Computed values

[vdW-DF-C09] LiH2N (Fddd): energy relative to the I-4 phase = 0.27 meV per atom
[DFT (PBE)] stannite-type Cu2ZnSnS4: energy relative to the I-4 phase = 2.86 meV per atom